At the r2SCAN meta-GGA level, a neutral O-site vacancy (next to 2 Fe) in Sr3Fe2GaO9 in P-3m1 (45-atom cell) shows a mean radial displacement of the defect's first coordination shell (positive outward) of 0.099 angstrom and a maximum host-atom displacement Δr_max of 0.252 angstrom.
According to r2SCAN meta-GGA, a neutral Ba-on-Ti antisite defect in Ba2ZrTiO6 in Fm-3m (40-atom cell) has a mean radial displacement of the defect's first coordination shell (positive outward) of 0.270 angstrom and a maximum host-atom displacement Δr_max of 1.661 angstrom.
At the r2SCAN meta-GGA level, a neutral B-site vacancy (next to 2 B and 8 Fe) in MnFe6CoB4 in Cmm2 (36-atom cell) shows a mean radial displacement of the defect's first coordination shell (positive outward) of -0.017 angstrom and a maximum host-atom displacement Δr_max of 0.084 angstrom.
According to r2SCAN meta-GGA, a neutral Zr-on-Ti antisite defect (7-fold site) in ZrTiSiGe in Pm (32-atom cell) has a mean radial displacement of the defect's first coordination shell (positive outward) of 0.051 angstrom and a maximum host-atom displacement Δr_max of 0.088 angstrom.